Calculated properties

* Mg2ZrTiNi4Bi4 (I-4): PET-OMat-S (machine-learned potential) atomic volume 19.9 Å³ per atom